Computed values

compound, space group, functional, result
InLi6N3, Cc, G0W0 with spin-orbit coupling, theoretical electronic band gap 3.0 eV
Cr3Mg2Li3Si4O16, C2/m, r²SCAN+U, shear elastic modulus 109 GPa; modulus of elasticity 272 GPa